Formula	Space group	System	Theory	Remark	Result
calcium hafnium antimonide (CaHfSb$_{2}$)	R$\bar{3}$m	-	r2SCAN+rVV10	-	theoretical electronic band gap 0.00 eV
barium cobalt oxide (Ba$_{2}$CoO$_{4}$)	Pnma	(001) slab	PET-MAD, on structures that it relaxed and DFT didn't	on (001), next to Ba and O	dissociative adsorption barrier of gas-phase H$_{2}$ (MLIP, on MLIP-relaxed structures) 0.983 eV; activation energy for H$_{2}$* dissociation (ML potential energies and geometries) 1.09 eV; energy of the H$_{2}$ dissociation transition state, optimised and evaluated with a machine-learned interatomic potential 0.98 eV
Hf3Rh4Si4	Immm	(121) surface	r2SCAN	-	r2SCAN-calculated energy of nondissociative adsorption of H$_{2}$O -1.11 eV
Hf-Be-Ga compound Hf$_{2}$Be$_{2}$Ga	P4/mbm	(301) slab	r2SCAN	-	E$_{surf}$ 2.31 J/m^2
Sr-Sn compound Sr$_{3}$Sn$_{5}$	Cmcm	Fe interstitial defect	r2SCAN	with the framework broken	binding energy (BE) of one additional Fe atom -1.94 eV
gadolinium tungstate (Gd$_{2}$W$_{3}$O$_{12}$)	C2/c	-	r2SCAN	-	incompressibility 76 GPa
calcium bismuth oxide (CaBi$_{2}$O$_{6}$)	P$\bar{3}$1m	-	r2SCAN	-	incompressibility 91 GPa
Ni-Pt compound Ni$_{3}$Pt$_{4}$	R3	-	r2SCAN	-	incompressibility 222 GPa